With PBEsol ΔSCF on r2SCAN+rVV10 geometries, we obtain for a surface O atom (bonded to H and Zn, and to Zn of the adsorbate; 0.6 Å above the adsorbate-free surface's top heavy atom) beside the adsorbed product of the step O-H* + ZnMe2 → O-ZnMe* + CH4 on hydroxylated (0001) surface of wurtzite ZnO with 5.6 bridging OH groups per nm² (θ = 0.92 nm⁻²) (remark: its lab check passed, but had no case like this; the slab has an unscreened polarization field; the slab's own field lowers the top's lines by roughly 0.2 eV against the substrate's; the product may have lower forms) an O 1s binding energy (referenced to the vacuum level of the adsorbate-free surface, calibrated to one measured line) of 534.60 eV and a XPS chemical shift of O 1s from the substrate component of 1.08 eV. With r2SCAN+rVV10, we obtain for one H atom on free-standing single-layer 1H-WSe2 with an opposite-face Se divacancy of minimal separation (remark: only between two bound sites, not for getting free) a ΔZPE of the barrier for passing through the sheet, from the landing site of 0.04 eV. With harmonic transition-state theory on optB88-vdW//rev-vdW-DF2, we obtain for the SiH4* + Cl* → SiH3* + HCl* step on Si-terminated TaSi2(10-12) bearing a Cl precoverage of 9.2 atoms per nm² (lateral cell area: 1.53 nm²) (remark: the same calculation in rev-vdW-DF2 missed its lab check on clean surfaces' barriers; the surface itself rearranges; the layer rearranges into a higher form than its reference, and a lower one may exist; the layer has a lower arrangement that the search missed; the barrier may be too high, as the path starts above the reactants' lowest state; may include a further rebuilding of the surface; the layer is metastable; only an estimate, as no saddle converged) a log10 of the reverse rate constant in s⁻¹ at 300 °C, per site at unit coverages of -14.3. Calculations on F on O's site next to a vacancy of O in HfO2 [Pca21] (charge 0, spin 1/2, on the O site with 3 Hf at a mean 2.10 Å and the O site with 4 Hf at a mean 2.18 Å, about C1 symmetry, nucleus: Hf with 6 O at 2.09 to 2.23 Å, 3.33 Å from the atom with the most spin) with HSE (remark: hardly checked against measurements for such a metal; the electron may be partly the host's own; the orbital term is left out, and may be large; the isotropic part lacks core polarization) yield a hafnium-177 hyperfine interaction tensor eigenvalue closest to zero of -10.4 MHz, a principal component of A(¹⁷⁷Hf) with the second-largest magnitude of -21.2 MHz and a principal component of A(¹⁷⁷Hf) with the largest absolute value of -28.1 MHz. Calculations on Y migration by the vacancy mechanism in Nb4N3 [I4/mmm] (on Nb's site, paired with a vacancy of Nb) with r²SCAN (remark: this method missed its lab check) yield an extrinsic diffusion activation energy (fixed vacancy concentration) of 3.83 eV. Calculations on the gas-phase protolysis Hf(N(CH3)2)3Cp + CH3OH → Hf(N(CH3)2)2(CH3O)Cp + HN(CH3)2 with transition-state theory with Eckart tunneling on PBE0-D3(BJ)//ωB97X-D3(BJ) (remark: the same calculation in ωB97M-V missed its lab check on rates; a lower saddle may exist; overstated, as the saddle lies below the reactants) yield a log₁₀[k_∞(100 °C)/(cm³ molec⁻¹ s⁻¹)] of -13.6, a log₁₀[k_∞(200 °C)/(cm³ molec⁻¹ s⁻¹)] of -14.0, a log₁₀[k_∞(300 °C)/(cm³ molec⁻¹ s⁻¹)] of -14.2 and a log₁₀[k_∞(400 °C)/(cm³ molec⁻¹ s⁻¹)] of -14.4. With HSE06 on r2SCAN geometries, we obtain for an O atom (bonded to 4 In; 3.77 Å from the defect) (the higher in coupling of 2 such) at an O vacancy with one H 3.3 Å away (charge -1; as H on metal; the missing O was bonded to 2 Ga and 1 Zn; the metals nearest to the vacant site are Ga at 1.6 Å, In at 2.0 Å, Ga at 2.2 Å, Zn at 3.3 Å and In at 3.7 Å) in amorphous InGaZnO_x (In/Ga/Zn molar ratio 10/1/1) (remark: such values missed their lab check; a learned potential made the glass; it may ionize in a larger cell; metals trap two of the electrons, and in HSE06 such forms are almost never as stable as charge +1; includes a lasting rearrangement of the glass) an oxygen-17 quadrupolar coupling C_Q of 2.29 MHz. With HSE, we obtain for a Si dangling bond (backed by three Si) near the interface of HfSiO4 on Si(001) (0.6 Å into the Si from interface 1, the upper (001) face of Si against HfSiO4, total charge +1, reaction: Si-H + H in a bond of the channel → bare Si + H2) (remark: one path at one site in one model; the H2 is bound to the site; this method missed its lab check) a reverse energy barrier of 0.50 eV.